Computed values

| crystal | space group | theory | remark | highest zone-center phonon frequency [cm-1] |
|---|---|---|---|---|
| MgTiAu4 | Cmmm | PBEsol | without LO-TO splitting | 267 |
| ordered MgS0.2Te0.8 | I-4m2 | PBEsol | without LO-TO splitting | 306 |
| CdHg2S3 | Imm2 | PBEsol | without LO-TO splitting | 285 |
| CaPd4Ge2 | P42/mnm | PET-OMat-S (machine-learned potential) | without LO-TO splitting | 219 |
| ordered RuGe0.5Sn0.5 | P4/mmm | MACE-MPA-0 (machine-learned potential) | without LO-TO splitting | 211 |
| WInO4 | P21/c | PBEsol | without LO-TO splitting | 763 |
| Pt3Zn2 | R-3m | SevenNet-l3i5 (machine-learned potential) | without LO-TO splitting | 238 |
| Ag3AsSe4 | Pmn21 | PET-OMat-S (machine-learned potential) | without LO-TO splitting | 240 |
| Ti2Pd2GaBi | I-42d | PBEsol | without LO-TO splitting | 260 |
| Co5Pt6Cu | Cmmm | EAM (force field) | without LO-TO splitting | 244 |
| RhBi4 | P4/nbm | PBEsol | without LO-TO splitting | 136 |
| La4SbSe2S | Imma | PET-OMat-S (machine-learned potential) | without LO-TO splitting | 211 |
| InGa4AsSb4 | R3m | PBEsol | without LO-TO splitting | 242 |
| TiTa2NbC4 | I-4m2 | PBEsol | without LO-TO splitting | 666 |
| ordered Si1.5Ge0.5C | Pmn21 | PET-MAD-S 1.6 (machine-learned potential) | without LO-TO splitting | 833 |
| Pt7Ag5 | C2/m | EAM (force field) | without LO-TO splitting | 224 |
| ScMoO4F | C2/m | PBEsol | without LO-TO splitting | 981 |
| Hf3C2N | P-3m1 | PBEsol | without LO-TO splitting | 658 |
| BaPt2In | R-3m | PBEsol | without LO-TO splitting | 189 |
| Ag2HgSiSe3Te | Cm | PET-OMAD-S (machine-learned potential) | without LO-TO splitting | 390 |
| ordered PbSn2S1.5Se1.5 | P-3m1 | PBEsol | without LO-TO splitting | 219 |
| ordered Sc0.25In0.25Al0.5N | C2/m | PET-OMat-S (machine-learned potential) | without LO-TO splitting | 631 |
| MgAg2Cu | Fm-3m | EAM (force field) | without LO-TO splitting | 295 |
| Ba2Cu3O5 | Immm | PBEsol | without LO-TO splitting | 524 |
| CoNi3 | R-3m | MACE-MPA-0 (machine-learned potential) | without LO-TO splitting | 272 |
| FeCo4Al3 | P4/mmm | PET-OMat-S (machine-learned potential) | without LO-TO splitting | 385 |
| Pt3Cu4 | C2/m | PBEsol | without LO-TO splitting | 239 |
| Hf2VSnS8 | P2/m | rVV10 | without LO-TO splitting | 334 |
| LaAgInGa | F-43m | MACE-MPA-0 (machine-learned potential) | without LO-TO splitting | 125 |
| Sc4AsSe3 | I4/mmm | PET-OMat-S (machine-learned potential) | without LO-TO splitting | 248 |
| BaFeTeO6 | P312 | MACE-MPA-0 (machine-learned potential) | without LO-TO splitting | 607 |
| NiCuAl2 | R3m | MACE-MPA-0 (machine-learned potential) | without LO-TO splitting | 343 |